Calculated properties

RPBE + harmonic transition-state theory on rescaled r2SCAN geometries and vibrations gives H_i migration in VSi2 (vanadium disilicide) (space group P6222) (fastest diffusion direction [001], 1 bar H2, dilute limit assumed, tunneling and compound formation neglected) (remark: not checked against measurements) a log10 P (permeability in atoms/m/s, T = 100 °C) of -0.4, a log10 P (permeability in atoms/m/s, T = 400 °C) of 8.2 and a log10 P (permeability in atoms/m/s, T = 800 °C) of 12.2.
r2SCAN + harmonic transition-state theory predicts that O_i migration in W (tungsten) (space group Pm-3n) (exposed to O2 at 1 bar, extrapolated from infinite dilution, ignoring compound formation) (remark: this method missed its lab check on diffusivities) has a log10 P (permeability in atoms/m/s, T = 400 °C) of 10.9 and a log10 P (permeability in atoms/m/s, T = 800 °C) of 13.4.